DFT results

crystal & symmetry & system & lab value & theory & remark & result \\
\hline
Pt$_2$Si (diplatinum silicide) & Fm-3m, No. 225 & - & Pt2Si (I4/mmm): formation enthalpy = -213 kJ/mol, or -0.737 eV/atom (298 K) & SCAN+rVV10 & - & E$_f$ -0.90 eV per atom \\
NbV2MoB4 & Amm2 & - & - & r²SCAN & - & mean atomic volume 9.9 Å³/atom \\
PF$_3$ (phosphorus trifluoride) & Ama2, No. 40 & at 0.5 GPa & - & LDA & without LO-TO splitting & highest phonon wavenumber at q = 0 (without LO–TO splitting) 831 cm^-1 \\
Na$_2$TlTaSe$_4$ & I-42m, No. 121 & - & - & r²SCAN & - & electron effective mass 1.04 m_e \\
Pb$_2$PtS$_6$ & C2/m, No. 12 & - & - & OFR2 & doubtful: it includes the strain energy of another functional's geometry & E$_f$ -0.24 eV per atom \\
Ta$_4$Ru$_3$ & P6/mmm, No. 191 & - & - & GGA-PBEsol & - & mean atomic volume 16.0 Å³/atom \\
ordered Cd$_{0.2}$Mg$_{0.8}$O & I-4m2, No. 119 & - & - & GGA-PBEsol & - & lowest zone-centre optic mode frequency (negative when imaginary) 76.19 cm^-1; mean electronic dielectric constant ε$_∞$ 3.599; static refractive index n(0) averaged over directions 1.897; birefringence Δn (n$_e$ − n$_o$) -0.019 \\
CaGa$_2$Al$_2$ & P4/nmm, No. 129 & - & - & LDA & - & electronic DOS in a window of about ±0.2 eV centered on the Fermi energy 0.220 states/eV per atom \\